DFT results

Crystal, System, Theory, Remark, Result
Ti in place of one Si atom in the top plane of the Si/Ti-terminated TiSi(210) surface, lattice parameters b < c < a, RPBE on rescaled rev-vdW-DF2 geometries, the same calculation in rev-vdW-DF2 missed its lab check on pure metals, "E_f(Ti_Si) with respect to solid Ti and Si 2.52 eV; E_seg (vs. equivalent site 5.0 Å deep, negative when this site is preferred) -0.11 eV"
In substituting for one Al atom at a depth of 2.1 Å in Al/Ru-terminated RuAl(110), -, r²SCAN+rVV10 on rescaled rev-vdW-DF2 geometries, the same calculation in rev-vdW-DF2 missed its lab check on pure metals; the slab may have a lower magnetic state, "In-on-Al defect formation energy E_f (chemical potentials: gas-phase InH3 − 3/2 H2 for In, elemental solid for Al) 0.02 eV; E_seg (vs. equivalent site 4.2 Å deep, negative when this site is preferred) -0.02 eV"
Ir-doped stepped Rh(211) (one dopant atom on the Rh site 4.5 Å below the surface), -, BEEF-vdW on rescaled rev-vdW-DF2 geometries, the same calculation in rev-vdW-DF2 missed its lab check on pure metals, E_f(Ir_Rh) with respect to solid Ir and Rh -0.06 eV
Ir_Al in the topmost plane of θ-CuAl2(001) (Al termination), iridium relaxes away from the ideal site, RPBE on rescaled rev-vdW-DF2 geometries, "the same calculation in rev-vdW-DF2 missed its lab check on pure metals; run without spin, though it may be magnetic", "E_f(Ir_Al) with respect to solid Ir and Al -0.69 eV; E_seg (vs. equivalent site 4.7 Å deep, negative when this site is preferred) -0.09 eV"
Ta substituting for one Co atom at a depth of 1.9 Å in Co/Si-terminated CoSi2(110), tantalum relaxes away from the ideal site, r²SCAN+rVV10 on rescaled rev-vdW-DF2 geometries, "the same calculation in rev-vdW-DF2 missed its lab check on pure metals; metastable, as the impurity lies lower away from the site", substitution energy of Ta for Co relative to solid Ta and ferromagnetic bulk Co 1.64 eV
Zr in place of one Ta atom 4.6 Å below the Ta(110) surface, -, RPBE on rescaled rev-vdW-DF2 geometries, the same calculation in rev-vdW-DF2 missed its lab check on pure metals, E_f(Zr_Ta) with respect to solid Zr and Ta 0.51 eV
Re on Ti's site in amorphous Ru50Ti50, mean over sites, r²SCAN, not checked against measurements; a learned potential made the glass; only 1 site gave a value, "formation energy of the substitutional atom, bulk Re and Ti references 1.12 eV"
one substitutional Mg in the first layer of Ni(100) in its ferromagnetic state, -, r²SCAN+rVV10 on rescaled rev-vdW-DF2 geometries, the same calculation in rev-vdW-DF2 missed its lab check on pure metals, "substitution energy of Mg for Ni relative to solid Mg and ferromagnetic bulk Ni -1.22 eV; E_seg (vs. equivalent site 5.2 Å deep, negative when this site is preferred) -1.27 eV"